Computed values

## a-InZnO (In:Zn = 1:5), O atom (neighbours Zn at 1.96 Å (which has 4 O), Zn at 1.97 Å (4 O), Zn at 2.08 Å (4 O), Zn at 2.18 Å (3 O); 2.72 Å from the defect) at an O vacancy (charge 0; the missing O was bonded to 4 Zn; nearest metals Zn at 1.4 Å, Zn at 1.7 Å, Zn at 2.1 Å, Zn at 2.5 Å and Zn at 3.6 Å)
HSE06 on r²SCAN geometries results
remark: such values missed their lab check; a learned potential made the glass
quadrupole coupling C_Q of ¹⁷O: -1.76 MHz
field-gradient asymmetry η: 0.75

## a-InGaO (In:Ga = 1:1), O atom (bonded to 2 In; 3.77 Å from the defect) at an O vacancy holding one H (charge -1; as H on metal; the missing O was bonded to 3 In; nearest metals In at 1.6 Å, In at 2.1 Å, Ga at 3.1 Å, In at 3.5 Å and In at 3.6 Å)
LAK on r²SCAN geometries results
remark: such values missed their lab check; a learned potential made the glass; it may ionize in a larger cell; metals trap two of the electrons, and in HSE06 such forms are almost never as stable as charge +1
quadrupole coupling C_Q of ¹⁷O: 5.10 MHz

## amorphous InGaZnO4, O atom (bonded to 2 In and 1 Zn; 3.99 Å from the defect) at an O vacancy (charge +2; the missing O was bonded to 3 In and 1 Zn; nearest metals In at 2.2 Å, In at 2.4 Å, Zn at 2.5 Å, In at 2.5 Å and Zn at 3.1 Å)
LAK on r²SCAN geometries results
remark: such values missed their lab check; a learned potential made the glass
quadrupole coupling C_Q of ¹⁷O: 3.92 MHz

## a-GaZnO (Ga:Zn = 1:1), O atom (bonded to 2 Ga and 2 Zn at 1.92 to 2.21 Å), non-defective cell, melt-quench realization 1
LAK on r²SCAN geometries results
remark: such values missed their lab check; a learned potential made the glass
quadrupole coupling C_Q of ¹⁷O: -2.57 MHz

## a-InGaO (In:Ga = 3:1), O atom (bonded to 3 Ga; 2.76 Å from the defect) at interstitial H (charge -1; as H on metal; nearest metals In at 1.8 Å, In at 2.0 Å, Ga at 3.3 Å, Ga at 3.4 Å and Ga at 3.5 Å)
r2SCAN meta-GGA results
remark: such values missed their lab check; a learned potential made the glass; usually not the lowest form at this charge; includes a lasting rearrangement of the glass
quadrupole coupling C_Q of ¹⁷O: 5.30 MHz
field-gradient asymmetry η: 0.13

## amorphous In-Ga-Zn-O (In:Ga:Zn = 1:3:2), O atom (bonded to 1 In and 2 Ga; 1.66 Å from the defect) at interstitial H (charge +1; as a hydroxyl; nearest metals Ga at 2.4 Å, Ga at 2.5 Å, Ga at 2.5 Å, Ga at 2.7 Å and In at 3.2 Å)
LAK on r²SCAN geometries results
remark: such values missed their lab check; a learned potential made the glass; the sign means little, as η is near 1
quadrupole coupling C_Q of ¹⁷O: 3.62 MHz

## amorphous In-Ga-Zn-O (In:Ga:Zn = 1:1:2), O atom (bonded to 3 In and 1 Zn; 2.59 Å from the defect) at interstitial H (charge +1; as a hydroxyl; nearest metals Zn at 2.3 Å, In at 2.6 Å, In at 2.8 Å, Ga at 2.8 Å and Zn at 3.3 Å)
r2SCAN meta-GGA results
remark: such values missed their lab check; a learned potential made the glass
quadrupole coupling C_Q of ¹⁷O: 3.24 MHz
field-gradient asymmetry η: 0.60

## amorphous In-Ga-Zn-O (In:Ga:Zn = 4:2:3), O atom (bonded to 2 In and 1 Ga; 3.68 Å from the defect) at an O vacancy holding one H (charge -1; as H on metal; the missing O was bonded to 1 In, 1 Ga and 2 Zn; nearest metals Ga at 1.7 Å, Zn at 2.1 Å, In at 2.5 Å, Zn at 2.9 Å and Zn at 3.5 Å)
r2SCAN meta-GGA results
remark: such values missed their lab check; a learned potential made the glass; it may ionize in a larger cell; metals trap two of the electrons, and in HSE06 such forms are almost never as stable as charge +1
quadrupole coupling C_Q of ¹⁷O: -4.14 MHz
field-gradient asymmetry η: 0.88

## amorphous In-Ga-Zn-O (In:Ga:Zn = 1:1:4), O atom (bonded to 4 Zn; 3.90 Å from the defect) at interstitial H (charge +1; as a hydroxyl; nearest metals Zn at 2.4 Å, Zn at 2.4 Å, Zn at 2.5 Å, Zn at 2.7 Å and Zn at 2.8 Å)
r2SCAN meta-GGA results
remark: such values missed their lab check; a learned potential made the glass
quadrupole coupling C_Q of ¹⁷O: 2.83 MHz
field-gradient asymmetry η: 0.68

## amorphous In-Ga-Zn-O (In:Ga:Zn = 3:1:1), O atom (bonded to 4 In; 2.80 Å from the defect) at interstitial H (charge -1; as H on metal; nearest metals In at 1.8 Å, In at 2.2 Å, Ga at 2.6 Å, In at 2.8 Å and In at 3.4 Å)
LAK on r²SCAN geometries results
remark: such values missed their lab check; a learned potential made the glass; usually not the lowest form at this charge; includes a lasting rearrangement of the glass
quadrupole coupling C_Q of ¹⁷O: -2.71 MHz

## amorphous In-Ga-Zn-O (In:Ga:Zn = 5:1:3), O atom (bonded to 2 In, 1 Ga and 1 Zn; 2.62 Å from the defect) at interstitial H (charge -1; as H on metal; nearest metals In at 1.8 Å, Zn at 1.9 Å, In at 2.3 Å, Ga at 2.5 Å and Zn at 3.4 Å)
HSE06 on r²SCAN geometries results
remark: such values missed their lab check; a learned potential made the glass; usually not the lowest form at this charge
quadrupole coupling C_Q of ¹⁷O: 3.66 MHz

## amorphous form of Ga<sub>2</sub>O<sub>3</sub>, O atom (bonded to 3 Ga; 3.86 Å from the defect) at an O vacancy (charge 0; the missing O was bonded to 4 Ga; nearest metals Ga at 1.4 Å, Ga at 2.0 Å, Ga at 2.1 Å, Ga at 2.2 Å and Ga at 3.4 Å)
LAK on r²SCAN geometries results
remark: such values missed their lab check; a learned potential made the glass
quadrupole coupling C_Q of ¹⁷O: 5.03 MHz